IrCu8 (#139) by PET-OMat-S (machine-learned potential) (remark: without LO-TO splitting) -> highest Γ-point phonon frequency 230 cm⁻¹
Ti4GaSnN2 (#187) by MACE-MPA-0 (machine-learned potential) (remark: without LO-TO splitting) -> highest Γ-point phonon frequency 490 cm⁻¹
Nb6GaBi (#200) by MACE-MPA-0 (machine-learned potential) (remark: without LO-TO splitting) -> highest Γ-point phonon frequency 209 cm⁻¹
Ag2AsS3 (#44), -1.5% biaxial strain in the (100) plane by HSE06 (remark: doubtful: it relaxed to a cell whose proportions differ from the given one's by over 8%; without LO-TO splitting) -> highest Γ-point phonon frequency 402 cm⁻¹